Task: estimate the r2SCAN result for lithium uranium oxide (Li4UO5) (I4/m).
Answer: K0 87 GPa

Q: What does r2SCAN+rVV10 give for YCI (C2/m)?
A: The net spin moment is 0.00 Bohr magnetons per atom.

Task: estimate the r2SCAN+rVV10 result for Cs2LiCuMg2Te4 (C222).
Answer: K0 24 GPa

Task: estimate the HSE06 result for Bi3SbTe6 (P2_1/m).
Answer: calculated minimum direct band gap 1.00 eV and bandgap calculated with spin–orbit coupling (SOC) 0.51 eV